When interstitial Ne in W2N3 (Cm) is calculated with DFT (r2SCAN), the binding energy of a single interstitial Ne atom is -3.26 eV, the volume change on inserting one Ne atom is 7.4 Å3 and the Δμ_tot of the cell upon incorporation of a single Ne atom is 0.00 μB.

We ran DFT (r2SCAN) on interstitial Ne in CaAu3Ga3 (P21/m) (remark: with the framework broken) and found that its binding energy of a single interstitial Ne atom is -1.51 eV.

We ran DFT (r2SCAN) on a Ne interstitial defect (Neᵢ) in Y₃Ni₁₉B₁₀ (C2/m) and found that its binding energy of a single interstitial Ne atom is -4.21 eV, its volume change on inserting one Ne atom is 10.0 Å3 and its Δμ_tot of the cell upon incorporation of a single Ne atom is 0.00 μB.

We ran DFT (r2SCAN) on a Ne interstitial defect (Neᵢ) in MnFeCo₆ (Amm2) (remark: with the framework broken) and found that its binding energy of a single interstitial Ne atom is -7.96 eV.

We ran DFT (r2SCAN) on a Ne interstitial defect (Neᵢ) in Hf₂Al₄C₅ (R-3m) and found that its binding energy of a single interstitial Ne atom is -4.33 eV, its volume change on inserting one Ne atom is 8.8 Å3 and its Δμ_tot of the cell upon incorporation of a single Ne atom is 0.00 μB.

We ran DFT (r2SCAN) on a Ne interstitial defect (Neᵢ) in half-Heusler NiZnSb and found that its binding energy of a single interstitial Ne atom is -2.76 eV, its volume change on inserting one Ne atom is 12.3 Å3 and its Δμ_tot of the cell upon incorporation of a single Ne atom is 0.00 μB.

We ran DFT (r2SCAN) on a Ne interstitial defect (Neᵢ) in PrMg₅ (P6/mmm) (remark: 4f moments left out) and found that its binding energy of a single interstitial Ne atom is -1.80 eV, its volume change on inserting one Ne atom is 15.9 Å3 and its Δμ_tot of the cell upon incorporation of a single Ne atom is 0.00 μB.

We ran DFT (r2SCAN) on a Ne interstitial defect (Neᵢ) in Zr₃C₂N (P-3m1) and found that its binding energy of a single interstitial Ne atom is -6.67 eV, its volume change on inserting one Ne atom is 14.4 Å3 and its Δμ_tot of the cell upon incorporation of a single Ne atom is 0.00 μB.